Simulation summary

formula & symmetry & system & method & result \\
\hline
Na$_2$NiN & P$\bar{3}$m1 & double counting: fixed, kelvin: 600 & PBEsol+DMFT at 600 K with a fixed double counting, paramagnetic & DMFT spectral gap in the paramagnetic state 0.0 eV; DMFT mass enhancement 1.4; Sommerfeld constant per formula unit calculated within DMFT 3.9 mJ/(mol K²); max. long-lived local moment m$_z$ (DMFT, PM phase) 0.1 μ_B; largest equal-time local moment along one axis in DMFT 1.09 μ_B \\
Mn2IrPd & P4/mmm & - & DFT (PBE) & density ρ 11.81 g/cm³; energy relative to competing phases 135 meV/atom; cohesive energy per atom 4.89 eV/atom; DOS(E$_F$) 0.63 per eV per atom \\